Simulation summary

With DFT-r2SCAN, we obtain for orthorhombic B4 Dy1 Mo1 in Pbam a shear modulus of 202 GPa, a modulus of elasticity of 466 GPa, a ν of 0.15, a ρ of 7.92 g/cm^3, a bulk modulus under hydrostatic loading of 224 GPa and an A^U of 0.05. With DFT-r2SCAN, we obtain for Ti2Nb4Ga3C3 in C2/c a shear modulus of 108 GPa, a modulus of elasticity of 268 GPa, a ν of 0.25, a ρ of 6.99 g/cm^3, a bulk modulus under hydrostatic loading of 177 GPa and an A^U of 0.12. With DFT-r2SCAN, we obtain for SrAl3Si in I4mm a shear modulus of 34.4 GPa, a modulus of elasticity of 87.1 GPa, a ν of 0.26, a ρ of 3.08 g/cm^3, a bulk modulus under hydrostatic loading of 60.4 GPa and an A^U of 0.89. Calculations on cubic Gd3 I3 Si1 in I4132 with r2SCAN+rVV10 yield a shear modulus of 24.7 GPa, a modulus of elasticity of 60.6 GPa, a ν of 0.23, a ρ of 6.58 g/cm^3, a bulk modulus under hydrostatic loading of 36.8 GPa and an A^U of 0.75. Calculations on CuFeRh4Se8 in F-43m with DFT-r2SCAN yield a shear modulus of 38.0 GPa, a modulus of elasticity of 101 GPa, a ν of 0.32, a ρ of 6.96 g/cm^3, a bulk modulus under hydrostatic loading of 95.5 GPa and an A^U of 0.00. Calculations on tetragonal Ca2 Ga1 Ge3 Rh4 in P-4m2 with DFT-r2SCAN yield a shear modulus of 38.1 GPa, a modulus of elasticity of 104 GPa, a ν of 0.36, a ρ of 7.27 g/cm^3, a bulk modulus under hydrostatic loading of 126 GPa and an A^U of 0.28. With DFT-r2SCAN, we obtain for tetragonal Gd1 Ru2 Si2 in I4/mmm a shear modulus of 86.8 GPa, a modulus of elasticity of 219 GPa, a ν of 0.26, a ρ of 8.25 g/cm^3, a bulk modulus under hydrostatic loading of 154 GPa and an A^U of 0.22. Calculations on tetragonal Ir4 Mg1 Nb3 in P4/mmm with DFT-r2SCAN yield a shear modulus of 88.6 GPa, a modulus of elasticity of 234 GPa, a ν of 0.32, a ρ of 14.2 g/cm^3, a bulk modulus under hydrostatic loading of 219 GPa and an A^U of 0.32. With r2SCAN+U, we obtain for orthorhombic In1 O5 V2 in Cmcm a shear modulus of 65.1 GPa, a modulus of elasticity of 174 GPa, a ν of 0.33, a ρ of 5.08 g/cm^3, a bulk modulus under hydrostatic loading of 172 GPa and an A^U of 0.32. With DFT-r2SCAN, we obtain for tetragonal Si1 Ti1 Zr1 in I4/mmm a shear modulus of 78.9 GPa, a modulus of elasticity of 198 GPa, a ν of 0.25, a ρ of 5.22 g/cm^3, a bulk modulus under hydrostatic loading of 134 GPa and an A^U of 1.9. With DFT-r2SCAN, we obtain for monoclinic N4 Nb1 Sc1 Ti2 in P2/m a shear modulus of 181 GPa, a modulus of elasticity of 448 GPa, a ν of 0.24, a ρ of 5.91 g/cm^3, a bulk modulus under hydrostatic loading of 282 GPa and an A^U of 0.18. Calculations on triclinic C17H11NdO11 in P-1 with r2SCAN+rVV10 yield a shear modulus of 12.0 GPa, a modulus of elasticity of 30.3 GPa, a ν of 0.26, a ρ of 2.27 g/cm^3, a bulk modulus under hydrostatic loading of 14.9 GPa and an A^U of 9.2. Calculations on hexagonal Dy1 Tl1 Zn1 in P63/mmc with DFT-r2SCAN yield a shear modulus of 47.8 GPa, a modulus of elasticity of 118 GPa, a ν of 0.23, a ρ of 10.6 g/cm^3, a bulk modulus under hydrostatic loading of 70.0 GPa and an A^U of 0.27. With r2SCAN+rVV10, we obtain for CH3EuO7S in P41 a shear modulus of 30.4 GPa, a modulus of elasticity of 78.3 GPa, a ν of 0.29, a ρ of 3.78 g/cm^3, a bulk modulus under hydrostatic loading of 61.5 GPa and an A^U of 0.41. Calculations on ScGaTe2 in R-3m with r2SCAN+rVV10 yield a shear modulus of 29.9 GPa, a modulus of elasticity of 71.3 GPa, a ν of 0.19, a ρ of 5.56 g/cm^3, a bulk modulus under hydrostatic loading of 38.4 GPa and an A^U of 1.3. With DFT-r2SCAN, we obtain for Sc3Mn4Ge4 in Immm a shear modulus of 57.4 GPa, a modulus of elasticity of 142 GPa, a ν of 0.24, a ρ of 5.71 g/cm^3, a bulk modulus under hydrostatic loading of 91.1 GPa and an A^U of 0.24.